{"formula": "LaCu2BiO2Te2", "sg": "Cmm2", "xc": "PBEsol+D3(BJ)", "median optical transition energy [eV]": 3.019}
{"formula": "PdPtSb4", "sg": "P4/mmm, #123", "xc": "PET-OMat-S (machine-learned potential)", "bulk elastic modulus [GPa]": 101}
{"formula": "Li2TeCl6", "sg": "P-31m", "case": "+1.5% uniaxial strain along [1-100]", "xc": "HSE06+D3", "a [Å]": 6.481, "cell length c [Å]": 6.041, "mass per unit volume [g/cm³]": 2.702, "average nearest-neighbor distance [Å]": 2.542, "shortest bond length from Li to its first coordination sphere [Å]": 2.555, "longest Li bond length in the first coordination shell [Å]": 2.591}
{"formula": "Rb4Te3Se", "sg": "Pm, #6", "xc": "revTPSS", "average volume per atom [Å³/atom]": 39}
{"formula": "WMnAg2O6", "sg": "R3, #146", "xc": "SevenNet-0+D3(BJ) (machine-learned potential)", "remark": "without LO-TO splitting", "maximum zone-center phonon frequency (no LO-TO splitting) [cm-1]": 705}
{"formula": "InTi4P3", "sg": "P6_3/mmc, #194", "xc": "MACE-MPA-0 (machine-learned potential)", "bulk elastic modulus [GPa]": 110}
{"formula": "AgPd2Mo", "sg": "P4/mmm, #123", "case": "under 16 GPa", "xc": "PET-OMat-S (machine-learned potential)", "average volume per atom [Å³/atom]": 15}
{"formula": "L1₁-ordered CuPt", "case": "+1.6% biaxial strain parallel to (10-10), zero out-of-plane strain", "xc": "EAM (force field)", "energy relative to the unstrained structure [meV/atom]": 8.179, "⟨σ∥⟩ (tension positive) [GPa]": 6.211}
{"formula": "Na2MgCdF6", "sg": "R3", "xc": "GW (G0W0 from PBEsol)", "calculated band gap [eV]": 8.0}
{"formula": "CaSrRb2AsP", "sg": "Pm, #6", "case": "+1.5% strain applied along the [100] axis", "xc": "DFT-HSE06", "calculated Eg (direct) [eV]": 1.948, "harmonic average of the effective mass of holes over crystal directions [m_0]": 1.145, "energy relative to the unstrained structure [meV/atom]": 0.608, "longitudinal stress in uniaxial tension (+) or compression (−) [GPa]": 0.390}
{"formula": "NiC2N2SeS", "sg": "Cm, #8", "case": "two-up, one-down spin sequence", "xc": "r2SCAN+rVV10", "maximum site-projected spin moment [μB]": 1.428}
{"formula": "rutile VO2", "sg": "P4_2/mnm, #136", "case": "all spins aligned parallel", "xc": "DFT-r2SCAN", "maximum site-projected spin moment [μB]": 1.118}